First-principles data

ScRu4Sn3 (space group I4/mmm)
functional: PBEsol
remark: doubtful
D(E) averaged from about 0.4 eV below to about 0.4 eV above EF: 0.317 states/eV per atom